- tetragonal Mg5NiIn in P4/mmm, -1.5% biaxial strain in the (001) plane: r2SCAN density of states within about 0.2 eV of the Fermi level 0.373 states/eV per atom, mean in-plane stress, positive in tension -0.696 GPa
- tetragonal ordered PbMgS0.5Se1.5 in P4mm, +1.5% biaxial strain in the (110) plane: PBEsol (remark: doubtful) electron effective mass 0.27 electron masses
- tetragonal Au4CuSn4 in I-42m: r2SCAN formation energy -0.06 eV per atom
- trigonal W3S2Se2Te2 in P3m1, at 1.5 GPa: GW (G0W0@HSE06) calculated band gap 1.05 eV